Calculated properties

gaseous 1-C4F8, name: octafluoro-1-butene by binary-encounter-Bethe (BEB) theory on G0W0 levels//ωB97X-D3(BJ) (remark: not checked against measurements) -> total electron-impact ionization cross section at 12 eV 0.0656 Å², total electron-impact ionization cross section at 15 eV 0.314 Å², total electron-impact ionization cross section at 20 eV 1.70 Å², total electron-impact ionization cross section at 30 eV 6.06 Å², total electron-impact ionization cross section at 50 eV 11.4 Å², total electron-impact ionization cross section at 70 eV 13.7 Å²
gaseous AlH2(OEt), name: ethoxodihydridoaluminium by binary-encounter-Bethe (BEB) theory on G0W0 levels//ωB97X-D3(BJ) (remark: not checked against measurements) -> total electron-impact ionization cross section at 12 eV 0.235 Å², total electron-impact ionization cross section at 15 eV 1.39 Å², total electron-impact ionization cross section at 20 eV 4.01 Å², total electron-impact ionization cross section at 30 eV 7.73 Å², total electron-impact ionization cross section at 50 eV 10.7 Å², total electron-impact ionization cross section at 70 eV 11.3 Å²
gaseous GeH3(OtBu), name: (tert-butoxy)germane by binary-encounter-Bethe (BEB) theory on G0W0 levels//ωB97X-D3(BJ) (remark: not checked against measurements) -> total electron-impact ionization cross section at 12 eV 0.309 Å², total electron-impact ionization cross section at 15 eV 2.01 Å², total electron-impact ionization cross section at 20 eV 6.12 Å², total electron-impact ionization cross section at 30 eV 12.1 Å², total electron-impact ionization cross section at 50 eV 16.9 Å², total electron-impact ionization cross section at 70 eV 17.8 Å²
gaseous InHBr2, name: dibromohydridoindium by binary-encounter-Bethe (BEB) theory on G0W0 levels//ωB97X-D3(BJ) (remark: not checked against measurements) -> total electron-impact ionization cross section at 12 eV 0.677 Å², total electron-impact ionization cross section at 15 eV 2.98 Å², total electron-impact ionization cross section at 20 eV 6.28 Å², total electron-impact ionization cross section at 30 eV 10.1 Å², total electron-impact ionization cross section at 50 eV 12.7 Å², total electron-impact ionization cross section at 70 eV 13.0 Å²
gaseous SiH2Me2, name: dimethylsilane by binary-encounter-Bethe (BEB) theory on G0W0 levels//ωB97X-D3(BJ) (remark: not checked against measurements) -> total electron-impact ionization cross section at 12 eV 0.106 Å², total electron-impact ionization cross section at 15 eV 1.23 Å², total electron-impact ionization cross section at 20 eV 3.92 Å², total electron-impact ionization cross section at 30 eV 7.59 Å², total electron-impact ionization cross section at 50 eV 10.2 Å², total electron-impact ionization cross section at 70 eV 10.6 Å²
gaseous BeBr2, name: beryllium dibromide by binary-encounter-Bethe (BEB) theory on G0W0 levels//ωB97X-D3(BJ) (remark: not checked against measurements) -> total electron-impact ionization cross section at 12 eV 0.198 Å², total electron-impact ionization cross section at 15 eV 1.95 Å², total electron-impact ionization cross section at 20 eV 4.68 Å², total electron-impact ionization cross section at 30 eV 7.84 Å², total electron-impact ionization cross section at 50 eV 9.87 Å², total electron-impact ionization cross section at 70 eV 9.93 Å²
gaseous CrO2H(OiPr), name: hydrido(isopropoxo)dioxochromium by binary-encounter-Bethe (BEB) theory on G0W0 levels//ωB97X-D3(BJ) (remark: not checked against measurements) -> total electron-impact ionization cross section at 12 eV 0.0673 Å², total electron-impact ionization cross section at 15 eV 1.23 Å², total electron-impact ionization cross section at 20 eV 4.61 Å², total electron-impact ionization cross section at 30 eV 9.82 Å², total electron-impact ionization cross section at 50 eV 14.7 Å², total electron-impact ionization cross section at 70 eV 16.2 Å²
gaseous SeO2Br, name: bromodioxoselenium by binary-encounter-Bethe (BEB) theory on G0W0 levels//ωB97X-D3(BJ) (remark: not checked against measurements) -> total electron-impact ionization cross section at 12 eV 0.0801 Å², total electron-impact ionization cross section at 15 eV 1.21 Å², total electron-impact ionization cross section at 20 eV 3.47 Å², total electron-impact ionization cross section at 30 eV 6.70 Å², total electron-impact ionization cross section at 50 eV 9.53 Å², total electron-impact ionization cross section at 70 eV 10.2 Å²
gaseous SeCl4, name: selenium tetrachloride by binary-encounter-Bethe (BEB) theory on G0W0 levels//ωB97X-D3(BJ) (remark: not checked against measurements) -> total electron-impact ionization cross section at 12 eV 0.507 Å², total electron-impact ionization cross section at 15 eV 2.83 Å², total electron-impact ionization cross section at 20 eV 7.19 Å², total electron-impact ionization cross section at 30 eV 12.9 Å², total electron-impact ionization cross section at 50 eV 17.3 Å², total electron-impact ionization cross section at 70 eV 17.8 Å²
gaseous MoO2Cl2(py), name: dichlorodioxo(pyridine)molybdenum by binary-encounter-Bethe (BEB) theory on Hartree-Fock orbitals with an ωB97M-V threshold (remark: not checked against measurements) -> total electron-impact ionization cross section at 12 eV 0.375 Å²
gaseous HfH2Cl2, name: dichlorodihydridohafnium by binary-encounter-Bethe (BEB) theory on G0W0 levels//ωB97X-D3(BJ) (remark: not checked against measurements) -> total electron-impact ionization cross section at 12 eV 0.0849 Å², total electron-impact ionization cross section at 15 eV 1.78 Å², total electron-impact ionization cross section at 20 eV 4.97 Å², total electron-impact ionization cross section at 30 eV 8.80 Å², total electron-impact ionization cross section at 50 eV 11.5 Å², total electron-impact ionization cross section at 70 eV 11.9 Å²
gaseous SnO(OH)2, name: dihydroxooxotin by binary-encounter-Bethe (BEB) theory on G0W0 levels//ωB97X-D3(BJ) (remark: not checked against measurements) -> total electron-impact ionization cross section at 12 eV 0.254 Å², total electron-impact ionization cross section at 15 eV 1.20 Å², total electron-impact ionization cross section at 20 eV 3.12 Å², total electron-impact ionization cross section at 30 eV 5.92 Å², total electron-impact ionization cross section at 50 eV 8.49 Å², total electron-impact ionization cross section at 70 eV 9.24 Å²
gaseous InCl(OH)2, name: chlorodihydroxoindium by binary-encounter-Bethe (BEB) theory on Hartree-Fock orbitals with an ωB97M-V threshold (remark: not checked against measurements) -> total electron-impact ionization cross section at 12 eV 0.0252 Å²
gaseous As(OH)3, name: trihydroxyarsine by binary-encounter-Bethe (BEB) theory on G0W0 levels//ωB97X-D3(BJ) (remark: not checked against measurements) -> total electron-impact ionization cross section at 12 eV 0.121 Å², total electron-impact ionization cross section at 15 eV 0.910 Å², total electron-impact ionization cross section at 20 eV 2.75 Å², total electron-impact ionization cross section at 30 eV 5.65 Å², total electron-impact ionization cross section at 50 eV 8.38 Å², total electron-impact ionization cross section at 70 eV 9.22 Å²
gaseous RuF3, name: ruthenium trifluoride by binary-encounter-Bethe (BEB) theory on G0W0 levels//ωB97X-D3(BJ) (remark: not checked against measurements) -> total electron-impact ionization cross section at 12 eV 0.0382 Å², total electron-impact ionization cross section at 15 eV 0.409 Å², total electron-impact ionization cross section at 20 eV 1.97 Å², total electron-impact ionization cross section at 30 eV 4.59 Å², total electron-impact ionization cross section at 50 eV 7.18 Å², total electron-impact ionization cross section at 70 eV 8.23 Å²
gaseous SeO2Br2, name: dibromodioxoselenium by binary-encounter-Bethe (BEB) theory on G0W0 levels//ωB97X-D3(BJ) (remark: not checked against measurements) -> total electron-impact ionization cross section at 12 eV 0.0774 Å², total electron-impact ionization cross section at 15 eV 1.72 Å², total electron-impact ionization cross section at 20 eV 4.82 Å², total electron-impact ionization cross section at 30 eV 9.19 Å², total electron-impact ionization cross section at 50 eV 12.9 Å², total electron-impact ionization cross section at 70 eV 13.8 Å²
gaseous BMe(OMe)2, name: dimethoxy(methyl)borane by binary-encounter-Bethe (BEB) theory on G0W0 levels//ωB97X-D3(BJ) (remark: not checked against measurements) -> total electron-impact ionization cross section at 12 eV 0.131 Å², total electron-impact ionization cross section at 15 eV 1.21 Å², total electron-impact ionization cross section at 20 eV 4.20 Å², total electron-impact ionization cross section at 30 eV 8.92 Å², total electron-impact ionization cross section at 50 eV 13.1 Å², total electron-impact ionization cross section at 70 eV 14.2 Å²
gaseous ZrO(OH)2, name: dihydroxooxozirconium by binary-encounter-Bethe (BEB) theory on Hartree-Fock orbitals with an ωB97M-V threshold (remark: not checked against measurements) -> total electron-impact ionization cross section at 12 eV 0.114 Å², total electron-impact ionization cross section at 15 eV 0.957 Å²
gaseous RhO3, name: rhodium trioxide by binary-encounter-Bethe (BEB) theory on G0W0 levels//ωB97X-D3(BJ) (remark: not checked against measurements; spin-contaminated) -> total electron-impact ionization cross section at 12 eV 0.0548 Å², total electron-impact ionization cross section at 15 eV 0.681 Å², total electron-impact ionization cross section at 20 eV 2.42 Å², total electron-impact ionization cross section at 30 eV 5.17 Å², total electron-impact ionization cross section at 50 eV 7.89 Å², total electron-impact ionization cross section at 70 eV 8.85 Å²
gaseous NbCl5(CO), name: carbonylpentachloroniobium by binary-encounter-Bethe (BEB) theory on G0W0 levels//ωB97X-D3(BJ) (remark: not checked against measurements) -> total electron-impact ionization cross section at 12 eV 0.308 Å², total electron-impact ionization cross section at 15 eV 3.28 Å², total electron-impact ionization cross section at 20 eV 9.13 Å², total electron-impact ionization cross section at 30 eV 17.0 Å², total electron-impact ionization cross section at 50 eV 23.1 Å², total electron-impact ionization cross section at 70 eV 24.3 Å²
gaseous PHF2, name: difluorophosphine by binary-encounter-Bethe (BEB) theory on G0W0 levels//ωB97X-D3(BJ) (remark: not checked against measurements) -> total electron-impact ionization cross section at 12 eV 0.0987 Å², total electron-impact ionization cross section at 15 eV 0.398 Å², total electron-impact ionization cross section at 20 eV 1.24 Å², total electron-impact ionization cross section at 30 eV 3.01 Å², total electron-impact ionization cross section at 50 eV 4.75 Å², total electron-impact ionization cross section at 70 eV 5.38 Å²
gaseous TiF4(OMe2), name: (dimethyl ether)tetrafluorotitanium by binary-encounter-Bethe (BEB) theory on G0W0 levels//ωB97X-D3(BJ) (remark: not checked against measurements) -> total electron-impact ionization cross section at 12 eV 0.00506 Å², total electron-impact ionization cross section at 15 eV 0.321 Å², total electron-impact ionization cross section at 20 eV 2.89 Å², total electron-impact ionization cross section at 30 eV 7.66 Å², total electron-impact ionization cross section at 50 eV 12.6 Å², total electron-impact ionization cross section at 70 eV 14.5 Å²
gaseous BCl2(acac), name: (acetylacetonato)dichloroborane by binary-encounter-Bethe (BEB) theory on G0W0 levels//ωB97X-D3(BJ) (remark: not checked against measurements) -> total electron-impact ionization cross section at 12 eV 0.785 Å², total electron-impact ionization cross section at 15 eV 3.07 Å², total electron-impact ionization cross section at 20 eV 8.05 Å², total electron-impact ionization cross section at 30 eV 15.6 Å², total electron-impact ionization cross section at 50 eV 22.0 Å², total electron-impact ionization cross section at 70 eV 23.5 Å²
gaseous CoOBr2, name: dibromooxocobalt by binary-encounter-Bethe (BEB) theory on G0W0 levels//ωB97X-D3(BJ) (remark: not checked against measurements) -> total electron-impact ionization cross section at 12 eV 0.347 Å², total electron-impact ionization cross section at 15 eV 2.09 Å², total electron-impact ionization cross section at 20 eV 4.91 Å², total electron-impact ionization cross section at 30 eV 8.56 Å², total electron-impact ionization cross section at 50 eV 11.6 Å², total electron-impact ionization cross section at 70 eV 12.3 Å²
gaseous YCl3(AsH3), name: (arsine)trichloroyttrium by binary-encounter-Bethe (BEB) theory on G0W0 levels//ωB97X-D3(BJ) (remark: not checked against measurements) -> total electron-impact ionization cross section at 12 eV 0.389 Å², total electron-impact ionization cross section at 15 eV 3.59 Å², total electron-impact ionization cross section at 20 eV 8.72 Å², total electron-impact ionization cross section at 30 eV 15.0 Å², total electron-impact ionization cross section at 50 eV 19.4 Å², total electron-impact ionization cross section at 70 eV 19.9 Å²
gaseous MnO(OH), name: hydroxooxomanganese by binary-encounter-Bethe (BEB) theory on G0W0 levels//ωB97X-D3(BJ) (remark: not checked against measurements; spin-contaminated) -> total electron-impact ionization cross section at 12 eV 0.175 Å², total electron-impact ionization cross section at 15 eV 0.981 Å², total electron-impact ionization cross section at 20 eV 2.47 Å², total electron-impact ionization cross section at 30 eV 4.54 Å², total electron-impact ionization cross section at 50 eV 6.54 Å², total electron-impact ionization cross section at 70 eV 7.25 Å²
gaseous ZrCl4(SMe2), name: tetrachloro(dimethyl sulfide)zirconium by binary-encounter-Bethe (BEB) theory on G0W0 levels//ωB97X-D3(BJ) (remark: not checked against measurements) -> total electron-impact ionization cross section at 12 eV 0.515 Å², total electron-impact ionization cross section at 15 eV 4.18 Å², total electron-impact ionization cross section at 20 eV 11.0 Å², total electron-impact ionization cross section at 30 eV 20.1 Å², total electron-impact ionization cross section at 50 eV 26.9 Å², total electron-impact ionization cross section at 70 eV 28.0 Å²
gaseous SiN, name: silicon mononitride by binary-encounter-Bethe (BEB) theory on Hartree-Fock orbitals with an ωB97M-V threshold (remark: not checked against measurements) -> total electron-impact ionization cross section at 12 eV 0.340 Å²
gaseous ZnEt(OH), name: ethyl(hydroxo)zinc by binary-encounter-Bethe (BEB) theory on G0W0 levels//ωB97X-D3(BJ) (remark: not checked against measurements) -> total electron-impact ionization cross section at 12 eV 0.329 Å², total electron-impact ionization cross section at 15 eV 1.38 Å², total electron-impact ionization cross section at 20 eV 3.60 Å², total electron-impact ionization cross section at 30 eV 6.94 Å², total electron-impact ionization cross section at 50 eV 9.95 Å², total electron-impact ionization cross section at 70 eV 10.8 Å²
gaseous TaCl5(C2H4), name: pentachloro(ethylene)tantalum by binary-encounter-Bethe (BEB) theory on G0W0 levels//ωB97X-D3(BJ) (remark: not checked against measurements) -> total electron-impact ionization cross section at 12 eV 0.471 Å², total electron-impact ionization cross section at 15 eV 3.76 Å², total electron-impact ionization cross section at 20 eV 10.5 Å², total electron-impact ionization cross section at 30 eV 19.3 Å², total electron-impact ionization cross section at 50 eV 26.0 Å², total electron-impact ionization cross section at 70 eV 27.1 Å²
gaseous AuCl(CO), name: carbonylchlorogold by binary-encounter-Bethe (BEB) theory on G0W0 levels//ωB97X-D3(BJ) (remark: not checked against measurements) -> total electron-impact ionization cross section at 12 eV 0.457 Å², total electron-impact ionization cross section at 15 eV 1.97 Å², total electron-impact ionization cross section at 20 eV 4.56 Å², total electron-impact ionization cross section at 30 eV 8.38 Å², total electron-impact ionization cross section at 50 eV 11.5 Å², total electron-impact ionization cross section at 70 eV 12.3 Å²
gaseous VO2Cl, name: chlorodioxovanadium by binary-encounter-Bethe (BEB) theory on Hartree-Fock orbitals with an ωB97M-V threshold (remark: not checked against measurements; its ionization threshold is unsure) -> total electron-impact ionization cross section at 12 eV 0.0178 Å²